Simulation summary

[LDA] tetragonal KCuH2 (I-42d, no. 122), Mg atom occupying a Cu lattice site (Mg_Cu), 1 in 8 (remark: doubtful): ΔE_sub = 1.32 eV
[r2SCAN+SOC] monoclinic Hf2Zr2GaSi (C2, no. 5): volume = 19.5 Å³ per atom